Computed values

Calculations on Cu₃Pd₄Sn₂ (C2/m) (-1% biaxial strain in the (100) plane) with HSE06 yield a theoretical band gap of 0.00 eV. With SCAN, we obtain for NbO₁₀Ta₃ (P1) (+3% uniaxial strain along [100], other dimensions held) a theoretical band gap of 3.29 eV. With HSE06+D3(BJ), we obtain for S (P21/c) (at 2 GPa) a theoretical band gap of 3.10 eV. As measured, S (Fddd) at ambient pressure has a band gap of 2.5 eV. With evGW0@r²SCAN, we obtain for CuInO₆Si₂ (R3) (-0.5% biaxial strain in the (0001) plane) a theoretical band gap of 2.53 eV. With HSE06+D3(BJ), we obtain for HI₂La (P6₃/mmc) a theoretical band gap of 3.98 eV. With evGW0@r²SCAN, we obtain for carbon ditelluride (CTe₂) (Pbcn) (at 0.5 GPa) a theoretical band gap of 1.92 eV. Calculations on AuGaTe₂ (I4/mcm) with LDA yield a theoretical band gap of 0.00 eV. Calculations on BeCu₂SiTe₄ (I4̄2m) with SCAN0 yield a theoretical band gap of 1.71 eV. With PBEsol+DMFT, we obtain for CuFe₃Pt₄ (P4/mmm) a theoretical band gap of 0.00 eV. With r2SCAN, we obtain for O₅PdRaSr₂ (Immm) (+1.6% uniaxial strain along [010], other dimensions held) a theoretical band gap of 0.00 eV. With BEEF-vdW, we obtain for monoclinic silver carbonate (+1.5% uniaxial strain along [100], other dimensions held) a theoretical band gap of 0.63 eV. When unstrained Ag2CO3 (monoclinic, P21/m) is measured, the band gap is 2.5 eV. Calculations on Mo₃Se₈W (Cm) with HSE06+D3 yield a theoretical band gap of 1.49 eV. With HSE06, we obtain for Pb₄SSe₄Sr (Immm) (-2% biaxial strain in the (100) plane) a theoretical band gap of 1.17 eV. Calculations on Sc6In2N (Fm-3m) with rSCAN yield a theoretical band gap of 0.00 eV. Calculations on Cd2AuZn3 (R-3m) (+2% biaxial strain in the (0001) plane, other dimensions held) with BEEF-vdW yield a theoretical band gap of 0.00 eV. Calculations on AgBiNi₃Sb₂ (Cm) (+1.5% uniaxial strain along [001]) with LDA yield a theoretical band gap of 0.00 eV. With HSE06, we obtain for CuPdTi₈Zn₂ (I4/mmm) a theoretical band gap of 0.00 eV. Calculations on zinc-blende indium antimonide (+1.6% biaxial strain in the (110) plane, other dimensions held) with LDA yield a theoretical band gap of 0.00 eV. When unstrained InSb (sphalerite, F-43m) is measured, the band gap is 0.17 eV (300 K, direct). Calculations on SnIBr2 (C2/m) (-3% biaxial strain in the (001) plane, other dimensions held) with GW (G0W0 from r²SCAN) yield a theoretical band gap of 4.09 eV. Calculations on Al2Si4S11 (P-1) with HSE06+D3 yield a theoretical band gap of 2.86 eV. Calculations on CGaNbZr (P3m1) (P3m1 order with 33% unlike pairs) with r²SCAN+rVV10 yield a theoretical band gap of 0.00 eV. Calculations on Mg₃S₂Te (P3̄m1) (-3% uniaxial strain along [11-20]) with PBE0 yield a theoretical band gap of 1.24 eV. With HSE06+D3, we obtain for Ga₃InSe₈Tl₄ (P3m1) (on the lattice of InGa3Al4Se8) a theoretical band gap of 0.95 eV. With mBEEF, we obtain for Sc₄SeTe₂ (R3̄m) a theoretical band gap of 0.00 eV. Calculations on AlB₂N₃ (C2/m) (at 1.5 GPa) with HSE06@PBE yield a theoretical band gap of 4.30 eV. Calculations on Pt₃V₂ (Immm) (+3% biaxial strain in the (100) plane) with AM05 yield a theoretical band gap of 0.00 eV. With HSE06, we obtain for Hf2CSb (P63/mmc) a theoretical band gap of 0.00 eV. With r2SCAN, we obtain for Ag₆CaGe₂ (P4/mmm) a theoretical band gap of 0.00 eV. Calculations on ZnNi2Br6 (P-31m) (on the lattice of CdNi2Br6) with HSE06 yield a theoretical band gap of 3.55 eV. Calculations on Ni₂TiZr (C2/m) (at 7.5 GPa) with HSE06 yield a theoretical band gap of 0.00 eV. With r2SCAN, we obtain for BiIrS (P2₁3) (-1.2% uniaxial strain along [001]) a theoretical band gap of 0.96 eV. Calculations on GeSSeSn (Pm) (+1.5% shear strain between [100] and [001]) with GW (G0W0 from r²SCAN) yield a theoretical band gap of 0.69 eV.